Compound & System & Method & Remark & Result \\
\hline
reaction AlH(Cp)* → AlH* + (Cp)* on Al-terminated γ-TiAl(110) & - & harmonic transition-state theory on RPBE//rev-vdW-DF2 & - & base-10 logarithm of the forward reaction rate constant in s⁻¹ at 200 °C 6.9; base-10 logarithm of the forward reaction rate constant in s⁻¹ at 300 °C 7.9; base-10 logarithm of the forward reaction rate constant in s⁻¹ at 400 °C 8.6; lg(k$_{rev}$/s⁻¹) at 300 °C, site-normalised, unit coverages 9.5 \\
cyclo[CH(SiH$_{2}$)CHCHCHCH]* + * → cyclo[CH(SiH)CHCHCHCH]* + H* on CoSi(100) (Co/Si-terminated) & - & r²SCAN+rVV10//rev-vdW-DF2 & the same calculation in rev-vdW-DF2 missed its lab check; the slab's lower magnetic state isn't used; the top lies below the separated reactants or products & activation energy from the adsorbed reactant 0.32 eV \\
clean TiN (100) facet & tricarbonyl(trimethylenemethane)ruthenium adsorbed on a full inhibitor layer of acetic acid (bound by AcOH → C2H3O2* + ½ H2; 5.6 per nm²), surface cell area 1.78 nm² & transition-state theory on optB88-vdW//r²SCAN+rVV10 & not checked against measurements; with estimated vibrations & common logarithm of k$_{des}$ in s⁻¹ for the molecularly adsorbed species leaving intact at 150 °C 11.6; common logarithm of k$_{des}$ in s⁻¹ for the molecularly adsorbed species leaving intact at 250 °C 12.8 \\
amorphous Al$_{2}$O$_{3}$ with 7.2 OH/nm² & reaction FC6H4NH2 → C6H5FN* + H* (by N-H scission), 1.11 nm² supercell, gas pressure 10 Pa & transition-state theory on r²SCAN+rVV10 & this method missed its lab check on sticking probabilities; one patch of a glass that a learned potential made; the product can fall back, so it assumes a further step that takes 1 s; the slab has a lower form; with estimated vibrations & log10 of the net rate per site in s⁻¹ at 150 °C, ignoring competing reactions -11.1; log10 of the net rate per site in s⁻¹ at 250 °C, ignoring competing reactions -10.5; log10 of the net rate per site in s⁻¹ at 350 °C, ignoring competing reactions -11.2; log10 of the net rate per site in s⁻¹ at 450 °C, ignoring competing reactions -11.7 \\
wurtzite-type GaN with zinc substituted on 12.5% and zirconium on 12.5% of the cation sites & fully relaxed Ga$_{36}$Zn$_{6}$Zr$_{6}$N$_{48}$ supercell, one special quasi-random structure & r2SCAN meta-GGA & the same calculation in r2SCAN+rVV10 missed its lab check & ε∞ (E ⊥ c) 5.91; electronic contribution-only relative permittivity ε$_{∞}$,33, 3 ∥ c 6.14 \\
Ag on Ta's site in amorphous Ta50C25N25 & mean over sites & RPBE on r²SCAN geometries & not checked against measurements; a learned potential made the glass & substitution energy with bulk Ag and bulk Ta as reference states 2.75 eV \\
the gas-phase reaction TiHCl3 → TiCl3 + H & - & a collision-limit estimate on ωB97M-V//PBE0-D3(BJ) & not checked against measurements & log10 k$_{∞}$ (s⁻¹), upper bound, 200 °C -5.7; log10 k$_{∞}$ (s⁻¹), upper bound, 300 °C -1.9; log10 k$_{∞}$ (s⁻¹), upper bound, 400 °C 0.8 \\
low-density amorphous InGaZnO$_{4}$ (5.53 g/cm³) & O atom (of a hydroxyl; neighbours Ga at 1.86 Å (which has 4 O), Ga at 1.90 Å (4 O); H at 1.033 Å; 1.03 Å from the defect) at interstitial H (charge +1; as a hydroxyl; nearest metals Ga at 2.3 Å, Ga at 2.3 Å, Zn at 2.5 Å, In at 2.9 Å and In at 3.0 Å), broadened by 1 eV, energy scale aligned to the experimental peak of ZnO & LAK with a full core hole on r²SCAN geometries & not checked against measurements; a learned potential made the glass; includes a lasting rearrangement of the glass & cross-section at the top of the only O K-edge NEXAFS peak 1.37 Mb \\
transition state 1 of the aqueous Si(NH$_{2}$)(OH)$_{2}$-NHSiH$_{3}$ + H$_{3}$PO$_{4}$ reaction (Si-N cleavage, silicon nitride cluster model) & 3 further explicit waters, etchant at 1 mol/L, associative path; at this point: Si-O forms & B3LYP-D4/C-PCM & - & distance between the central Si and the leaving N 1.696 Å; unsigned wavenumber of the imaginary mode 44 cm⁻¹; forming Si–O bond distance 2.644 Å; angle between the forming bond and the leaving-group bond 78 ° \\
O on N's site in a stack of orthorhombic Hf0.5Zr0.5O2 between TiN(111) electrodes with 5.6 more O per nm² & 1.1 Å inside the electrode from interface 1, at a site bonded to 6 Ti, 6.3×10¹³ per cm² & r2SCAN meta-GGA & one site in one model; not checked against measurements & defect formation energy for electrons exchanged with the electrode Fermi level, with respect to O$_{2}$ and N$_{2}$ molecules -1.26 eV \\
gas-phase dissociation CuF(vtms) → Cu(vtms) + F & vtms: vinyltrimethylsilane & r²SCAN-D4//ωB97X-D3(BJ) & not checked against measurements & BDE at 0 K 5.93 eV \\
Al$_{0.67}$Sc$_{0.33}$N (wurtzite), Ga content 8.33% of cation sites & film orientation (0001), biaxial strain -2%, one Al$_{28}$Sc$_{16}$Ga$_{4}$N$_{48}$ SQS, switching path: uniform, via layered hexagonal & DFT (PBEsol) & the same calculation in r2SCAN+rVV10 missed its lab check; real films switch at far lower fields & intrinsic coercive field for forward switching, from the steepest slope of the energy path 28.3 MV/cm; ideal coercive field from the steepest point of the switching energy profile, backward 28.5 MV/cm \\
interstitial H in amorphous In-Zn oxide (In:Zn = 2:1) & 168-atom sample no. 3, Fermi level at the conduction band minimum, against ½H2 & HSE06 (relaxed in HSE06) & a learned potential made the glass; the activation energy is too high, to judge by measurements; the highest saddle's energy is only estimated & sum of the lowest formation energy and the long-range migration barrier, charge +1 -0.15 eV \\
electron-attachment-induced cleavage of vapor-phase CHClI into neutral CHCl and the atomic iodine anion & - & PBE0-D3(BJ)//ωB97X-D3(BJ) & not checked against measurements; a ground state's spin is unsure & 0 K thermochemical threshold energy -0.30 eV \\
amorphous In-Ga mixed oxide with a molar In-to-Ga ratio of 2:1 & O atom (bonded to 4 In at 2.07 to 2.28 Å), defect-free, melt-quenched sample 2 & LAK on r²SCAN geometries & such values missed their lab check; a learned potential made the glass & ¹⁷O QCC (C_Q) -1.57 MHz \\
zinc-blende GaAs & Ga-site vacancy, charge -2, spin 1/2, about C3v symmetry, nucleus: Ga with 4 As at 2.44 to 2.49 Å, 5.97 Å from the atom with the most spin, mean of 3 alike & HSE06 hybrid DFT & sensitive to the k-mesh; the isotropic part lacks core polarization & principal value of A(⁶⁹Ga) closest to zero 29.0 MHz; ⁶⁹Ga principal hyperfine coupling constant (second largest in magnitude) 29.3 MHz; largest-magnitude principal value of the ⁶⁹Ga hyperfine tensor 43.2 MHz \\
an O vacancy near the interface of nitrided SiO2 on the polar faces of 4H-SiC & 0.9 Å into the amorphous SiO2 from interface 1, the Si face, (0001), of 4H-SiC against nitrided SiO2, at a site bonded to 2 Si & HSE06 hybrid DFT & one site in one model; this method missed its lab check & isotropic Si-29 hyperfine coupling constant of the atom with the largest spin density, charge state +1 -44.4 MHz \\
α-cristobalite SiO2(101) with 4.9 single silanols per nm² & reaction O-Sn(NMe2)3* + OH → O-Sn(NMe2)2(NMeCH2)* + H2O (hydrogen abstraction by a radical; following O-H* + Sn(NMe2)4 → O-Sn(NMe2)3* + HNMe2; the grafted Sn is bonded to one O of the surface), 1.63 nm² cell & r²SCAN+rVV10 & not checked against measurements; depends on whether the radical takes a hydrogen bond & apparent activation energy (TS relative to the separated reactants) -1.54 eV; reverse barrier from the adsorbed products 0.29 eV \\
gas-phase reaction ZnMe(GeH3) → ZnMe + GeH3 & - & PBE0-D3(BJ) & - & length of the Zn-Ge bond to the dissociating ligand before dissociation 2.377 Å; Σ(Wiberg-Mayer bond orders) to the leaving ligand 0.61; relaxed force constant of the bond that breaks 133 N/m; Bader charge of the leaving ligand in the reactant -0.21 e; electronic dissociation energy with fragments kept at their geometries in the reactant 291 kJ mol⁻¹ \\
the gas-phase dissociative ionization e⁻ + SiH2(thf) → SiH2 + THF⁺ + 2 e⁻ & thf: tetrahydrofuran & r²SCAN-D4//ωB97X-D3(BJ) & not checked against measurements & 0 K thermochemical threshold energy 9.95 eV \\
gas-phase dissociative ionization e⁻ + Hf(NMe2)(OH)2 → Hf(NMe2)(OH) + OH⁺ + 2 e⁻ & - & PBE0-D3(BJ)//ωB97X-D3(BJ) & not checked against measurements & 0 K thermochemical threshold energy 18.45 eV \\
amorphous Ga-Zn mixed oxide with a molar Ga-to-Zn ratio of 2:1 & Ga atom (bonded to 4 O at 1.81 to 1.92 Å), defect-free, melt-quenched sample 1 & LAK on r²SCAN geometries & such values missed their lab check; a learned potential made the glass & C_Q (e²qQ/h) of ⁷¹Ga 16.4 MHz \\
clean (100)-oriented MgO surface & C atom (bonded to 3 H and Si; one of 3 alike) of intact adsorbed SiMe3(NMe2), coverage 0.71 × 10¹⁴ cm⁻² & PBEsol ΔSCF on r²SCAN+rVV10 geometries & not checked against measurements & C 1s BE shift referenced to C attached to 3 H and one Si in TMSDMA vapor -0.48 eV \\
reaction Ru(acac)* + H* → Ru* + Hacac* on Ru(0001) & Hacac: acetylacetone (enol), acac: acetylacetonate & harmonic transition-state theory on optB88-vdW//rev-vdW-DF2 & the same calculation in rev-vdW-DF2 missed its lab check on barriers & log₁₀(k$_{1}$/s⁻¹), forward step, per site with θ = 1 for each adsorbed reactant, T = 200 °C -5.1; log₁₀(k$_{1}$/s⁻¹), forward step, per site with θ = 1 for each adsorbed reactant, T = 300 °C -1.9; log₁₀(k$_{1}$/s⁻¹), forward step, per site with θ = 1 for each adsorbed reactant, T = 400 °C 0.4; lg(k$_{rev}$/s⁻¹) at 300 °C, site-normalised, unit coverages 4.8 \\